Calculated properties

## Zr2B in R3m, neutral Zr vacancy (site 1 of 4), 24-atom cell, Zr-rich
PBEsol results
defect formation enthalpy ΔH$_f$: 4.01 eV

## CoNiCuAl in F$\bar{4}$3m, #216, Ge incorporated on the Al sublattice (Ge$_\text{Al}$), 1 in 8
TM results
remark: doubtful: it includes the strain energy of another functional's geometry
energy of substitution: -0.07 eV

## MgPb$_2$S$_2$Se in I4/mmm, #139
r²SCAN results
computed largest energy gap near the Fermi level: 1.396 eV
computed gap between the highest occupied and lowest unoccupied levels: 1.396 eV

## MgHfAs$_2$ in R$\bar{3}$m, #166, (11$\bar{2}$0) surface, 11.4 Å film
MS1 results
remark: doubtful: it includes the strain energy of another functional's geometry
surface energy per unit area: 1.02 J/m^2

## NaCl-type InP
HSE06 results
DOS within ~0.4 eV of E$_F$: 0.395 states/eV per atom

## CdSbO$_3$ in R3, #146
SevenNet-l3i5 (machine-learned potential) results
elastic stiffness c44: 27.45 GPa
maximum phonon frequency at Γ (simulation cell): 624.6 cm⁻¹
isotropic Poisson ratio (VRH): 0.366

## In2Ga3P5 in I-4m2, (100) surface, 4.0 Å film
optB88-vdW results
CBM depth below vacuum: 4.01 eV

## La$_3$Bi$_2$Se in P$\bar{3}$m1, #164
PET-OMat-S (machine-learned potential) results
VRH shear modulus G: 26.89 GPa
VRH Young's modulus: 69.00 GPa
elastic stiffness c11: 87.15 GPa
elastic stiffness c12: 29.93 GPa
elastic stiffness c13: 42.30 GPa
elastic stiffness c33: 73.58 GPa

## YWN$_3$ in C2/m, #12
r2SCAN+SOC results
directionally averaged hole effective mass (harmonic mean): 1.349 m_0

## NbWMoSe6 in Cm
mBEEF results
DOS within ~0.4 eV of E$_F$: 0.354 states/eV per atom

## Rh$_4$Pt$_5$ in I4/mmm, #139, (100) surface, 8.2 Å film
PET-MAD-S 1.6 (machine-learned potential) results
surface energy per unit area: 2.38 J/m^2

## SiC in P3m1, #156, Be incorporated on the Si sublattice (Be$_\text{Si}$) (site 1 of 5), 20% Be
rMS-RPBEl results
reflectivity at 589 nm: 26.02 %
n(589 nm): 1.480
Im(ñ) at 589 nm: 1.361
n(193 nm): 3.336
Im(ñ) at 193 nm: 1.239

## SrAlSiH in P3m1, #156, (11$\bar{2}$0) surface, 16.8 Å film
r²SCAN results
CBM depth below vacuum: 3.29 eV

## Sc$_6$PtCu$_5$ in Cmmm, #65, (010) surface, 6.8 Å film
r²SCAN results
surface energy per unit area: 1.47 J/m^2

## Fe3Pt4Ni2 in C2/m, (100) surface, 7.8 Å film
EAM (force field) results
surface energy per unit area: 2.59 J/m^2

## Cd3Zn2SeTe4 in R3m
Stillinger-Weber (force field) results
elastic stiffness c44: 18.60 GPa
isotropic Poisson ratio (VRH): 0.306
polycrystalline P-wave velocity: 3.673 km s⁻¹
isotropic aggregate V$_S$: 1.942 km s⁻¹
Θ$_D$ (elastic): 207.2 K

## MgLa$_2$Al$_7$ in P$\bar{4}$m2, #115, Cd incorporated on the Al sublattice (Cd$_\text{Al}$) (site 1 of 5), 1 in 28
HSE06 results
energy of substitution: -0.11 eV

## CaLaAl$_2$Si$_2$ in P$\bar{3}$m1, #164, Zr incorporated on the Ca sublattice (Zr$_\text{Ca}$), 1 in 4
HSE06 results
energy of substitution: -0.07 eV

## Co$_3$Ni$_5$Cu$_2$ in P3m1, #156, Fe incorporated on the Co sublattice (Fe$_\text{Co}$) (site 3 of 3), 8.33% Fe
OFR2 results
DOS within ~0.4 eV of E$_F$: 1.028 states/eV per atom
spin polarisation near the Fermi level: -67.52 %
total spin magnetic moment of the cell: 35.46 μ_B
largest on-site spin moment: 2.779 μ_B

## IrAl$_5$ in I4/mcm, #140
HSE03 results
DOS within ~0.4 eV of E$_F$: 0.252 states/eV per atom

## Ir$_3$Ni in P$\bar{6}$m2, #187, neutral Ni on the Ir site (Ni$_\text{Ir}$) (next to 9 Ir and 3 Ni), 36-atom cell
PBEsol results
DOS within ~0.4 eV of E$_F$: 1.385 states/eV per atom

## Ti$_4$SnPN$_2$ in P$\bar{6}$m2, #187, Zr incorporated on the Ti sublattice (Zr$_\text{Ti}$) (site 2 of 2), 1 in 16
r²SCAN results
a-axis length: 3.153 Å
unit-cell edge length c: 12.49 Å
average distance from the dopant site to its 3 nearest neighbors: 2.223 Å
volume change per atom: 1.499 %

## BaAl2S4 in P4/nbm, (100) surface, 7.7 Å film
SevenNet-l3i5+D3(BJ) (machine-learned potential) results
surface energy per unit area: 0.33 J/m^2

## Mn$_4$FeGe$_3$ in P$\bar{3}$1m, #162, neutral Fe vacancy (V$_\text{Fe}$), 32-atom cell, from the pure elements
HSE06 results
remark: doubtful: it includes the strain energy of another functional's geometry
defect formation enthalpy ΔH$_f$: 0.40 eV

## Ga2GeSe in I-42d, (110) surface, 10.1 Å film
PBEsol results
surface energy per unit area: 0.60 J/m^2

## Sr$_2$Rh, slab model of the (111) surface, about 8 Å thick
HSE06 results
computed energy gap: 0.00 eV

## FeCoPdNi in P4mm, #99, Mn incorporated on the Fe sublattice (Mn$_\text{Fe}$), 1 in 8
PBEsol results
DOS within ~0.4 eV of E$_F$: 1.073 states/eV per atom
spin polarisation near the Fermi level: -64.53 %
total spin magnetic moment of the cell: 45.42 μ_B
largest on-site spin moment: 3.288 μ_B

## MgY$_2$Se$_3$ in I4/mmm, #139, (001) surface, 8.6 Å film
r²SCAN results
⟨d$_{NN}$⟩: 2.795 Å
height difference between the highest and lowest nuclei in the film: 6.016 Å
minimum interatomic distance: 2.759 Å

## HfZr$_5$Cu$_{10}$ in I4/mmm, #139
BLYP results
remark: doubtful: it includes the strain energy of another functional's geometry
formation energy per atom: -0.12 eV per atom

## wurtz-stannite Cu$_2$ZnSiS$_4$, I incorporated on the S sublattice (I$_\text{S}$) (site 1 of 3), 6.25% I
PBEsol results
remark: doubtful: the k-mesh, or the interpolation on it, may be too coarse
total spin magnetic moment of the cell: 0.926 μ_B
largest on-site spin moment: 0.206 μ_B

## Al2PAs in P3m1, neutral As interstitial, 64-atom cell
HSE06 results
remark: doubtful
total spin magnetic moment of the cell: 0.500 μ_B
largest on-site spin moment: 0.087 μ_B

## Si$_3$C$_2$Ge in Pmn2$_1$, #31
PET-MAD-S 1.6 (machine-learned potential) results
remark: without LO-TO splitting
highest-frequency Γ mode without LO–TO splitting: 833 cm⁻¹